{"compound": "Ni₃SrB", "space_group": "Imma", "method": "HSE06", "DOS near E_F (about ±0.2 eV) [states/eV per atom]": 0.264, "arithmetic mean of the Voigt and Reuss shear moduli [GPa]": 46.31, "Hill-averaged Young's modulus [GPa]": 120.2, "Poisson's ratio ν_H in the Hill approximation": 0.298, "longitudinal wave speed c_L in a polycrystal [km s⁻¹]": 5.098, "polycrystalline transverse sound velocity [km s⁻¹]": 2.733}
{"compound": "AlRhH6", "space_group": "R-3m", "method": "HSE06", "DOS near E_F (about ±0.2 eV) [states/eV per atom]": 0.089}
{"compound": "AgNiSrSi", "space_group": "R3m", "method": "LDA", "DOS near E_F (about ±0.2 eV) [states/eV per atom]": 0.498, "average band velocity magnitude at E_F [10⁵ m/s]": 5.549}
{"compound": "La6In2N", "space_group": "Fm-3m", "method": "PBEsol", "DOS near E_F (about ±0.2 eV) [states/eV per atom]": 0.931, "arithmetic mean of the Voigt and Reuss shear moduli [GPa]": 27.36, "Hill-averaged Young's modulus [GPa]": 67.58, "C11 [GPa]": 77.80, "C12 [GPa]": 24.89, "C44 [GPa]": 27.98}
{"compound": "MgCu2-type Ni₂Pu", "method": "HSE06", "DOS near E_F (about ±0.2 eV) [states/eV per atom]": 0.632, "spin polarisation in the vicinity of the Fermi level [%]": 66.26, "largest local magnetic moment (spin contribution) [μ_B]": 4.952}
{"compound": "CuPt₃Co₃", "space_group": "Cm", "system": "+6.75% shear strain between [001] and [010]", "method": "PBEsol", "DOS near E_F (about ±0.2 eV) [states/eV per atom]": 0.997, "spin polarisation in the vicinity of the Fermi level [%]": -60.84, "largest local magnetic moment (spin contribution) [μ_B]": 1.861, "strain energy E_s [meV atom⁻¹]": 23.62, "τ [GPa]": 8.677}
{"compound": "Fe6SnSi", "space_group": "P4/mmm", "system": "spins ferromagnetic", "method": "PBEsol", "DOS near E_F (about ±0.2 eV) [states/eV per atom]": 0.792, "spin polarisation in the vicinity of the Fermi level [%]": -28.24, "largest local magnetic moment (spin contribution) [μ_B]": 2.612}
{"compound": "Al₄RhCoIr", "space_group": "Amm2", "method": "r2SCAN+rVV10", "DOS near E_F (about ±0.2 eV) [states/eV per atom]": 0.379}
{"compound": "Mo₃Ta", "space_group": "Immm", "method": "r2SCAN", "DOS near E_F (about ±0.2 eV) [states/eV per atom]": 0.437, "average band velocity magnitude at E_F [10⁵ m/s]": 7.712}
{"compound": "Pt₅ScSb", "space_group": "P4/mmm", "method": "HSE06", "DOS near E_F (about ±0.2 eV) [states/eV per atom]": 0.088, "arithmetic mean of the Voigt and Reuss shear moduli [GPa]": 81.23, "Hill-averaged Young's modulus [GPa]": 214.2, "C11 [GPa]": 281.0, "C12 [GPa]": 150.0, "C13 [GPa]": 158.2}
{"compound": "Au2SnSb", "space_group": "P4/mmm", "method": "r2SCAN", "DOS near E_F (about ±0.2 eV) [states/eV per atom]": 0.425, "average band velocity magnitude at E_F [10⁵ m/s]": 11.92}
{"compound": "Zn₂MgBa", "space_group": "R3m", "system": "+1% uniaxial strain along [0001]", "method": "HSE06", "DOS near E_F (about ±0.2 eV) [states/eV per atom]": 0.569, "average band velocity magnitude at E_F [10⁵ m/s]": 4.955, "strain energy E_s [meV atom⁻¹]": 0.332, "uniaxial stress σ (positive in tension) [GPa]": 0.364}